Computed values

Q: What does r²SCAN+SOC give for a neutral Ti vacancy defect in tetragonal HfTiCu2Ge4 in P4mm, #99 (32-site supercell)?
A: The near-Fermi-level density of states (DOS, window half-width ≈ 0.4 eV) is 0.393 states/eV per atom.

Q: What does SOGGA give for monoclinic Fe3CuSb4Te4 in Pm, #6 (remark: not the ground state)?
A: The near-Fermi-level density of states (DOS, window half-width ≈ 0.4 eV) is 0.846 states/eV per atom, the spin polarization near the Fermi level is -52.80 % and the largest on-site spin moment is 2.295 μ_B.

Q: What does DFT-PBEsol give for a neutral In vacancy defect in cubic ScIr2In in Fm-3m, #225 (32-site supercell) (remark: doubtful: the average over energy may be far from the value at the Fermi level itself, and can even change the other way)?
A: The near-Fermi-level density of states (DOS, window half-width ≈ 0.4 eV) is 0.322 states/eV per atom.

Task: estimate the r²SCAN-L result for tetragonal Ir2PtCo3 in P4/mmm, #123.
Answer: near-Fermi-level density of states (DOS, window half-width ≈ 0.4 eV) 1.200 states/eV per atom, spin polarization near the Fermi level -16.29 % and largest on-site spin moment 1.622 μ_B

Task: estimate the DFT-PBEsol result for tetragonal Ti6NbVCo8 in I4/mmm, #139.
Answer: near-Fermi-level density of states (DOS, window half-width ≈ 0.4 eV) 1.154 states/eV per atom, spin polarization near the Fermi level 12.65 %, largest on-site spin moment 1.166 μ_B and alloy formation enthalpy from the P4/mmm parent compounds Ti3VCo4 and Ti3NbCo4 16.10 meV per atom

Task: estimate the HISS result for neutral interstitial Te in hexagonal hafnium ditelluride in P63mc, #186 (24-site supercell).
Answer: near-Fermi-level density of states (DOS, window half-width ≈ 0.4 eV) 0.294 states/eV per atom

Q: What does r²SCAN+SOC give for Hf3PdNiSi3 in Amm2?
A: The near-Fermi-level density of states (DOS, window half-width ≈ 0.4 eV) is 0.395 states/eV per atom.

Q: What does DFT-PBEsol give for hexagonal Sc3RuCoGa4 in P-6, #174?
A: The near-Fermi-level density of states (DOS, window half-width ≈ 0.4 eV) is 0.565 states/eV per atom.

Task: estimate the optB88-vdW result for a neutral Si-on-Ga antisite defect in tetragonal PtGaSi in P4/nmm, #129 (24-site supercell).
Answer: near-Fermi-level density of states (DOS, window half-width ≈ 0.4 eV) 0.281 states/eV per atom

Task: estimate the TASK result for tetragonal V4N5 in I4/m, #87.
Answer: near-Fermi-level density of states (DOS, window half-width ≈ 0.4 eV) 0.532 states/eV per atom

Task: estimate the DFT (LDA) result for orthorhombic LaPtSi2 in Cmcm, #63.
Answer: near-Fermi-level density of states (DOS, window half-width ≈ 0.4 eV) 0.380 states/eV per atom

Task: estimate the DFT (LDA) result for Sb on the Cd site (site 2 of 2) in tetragonal CaCd3O4 in P4/mmm, #123 (16.7% Sb doping).
Answer: near-Fermi-level density of states (DOS, window half-width ≈ 0.4 eV) 0.109 states/eV per atom

Task: estimate the DFT-PBEsol result for Na substituting for Cu in B2 PdCu in Pm-3m (1 in 16) (remark: doubtful: the average over energy may be far from the value at the Fermi level itself, and can even change the other way).
Answer: near-Fermi-level density of states (DOS, window half-width ≈ 0.4 eV) 1.060 states/eV per atom

Q: What does DFT (LDA) give for monoclinic Sc4SbBi3 in P2/c, #13?
A: The near-Fermi-level density of states (DOS, window half-width ≈ 0.4 eV) is 0.221 states/eV per atom.

Task: estimate the TM result for P on the Se site (site 3 of 3) in monoclinic Sb4Se3 in C2/m, #12 (substitution level 1/18).
Answer: near-Fermi-level density of states (DOS, window half-width ≈ 0.4 eV) 0.148 states/eV per atom

Task: estimate the DFT-PBEsol result for a neutral Ti vacancy defect (site 3 of 3) in monoclinic HfTi3VN5 in Cm, #8 (30-site supercell).
Answer: near-Fermi-level density of states (DOS, window half-width ≈ 0.4 eV) 0.393 states/eV per atom, spin polarization near the Fermi level 4.05 %, net magnetic moment of the simulation cell (spin only) 0.708 μ_B and largest on-site spin moment 0.311 μ_B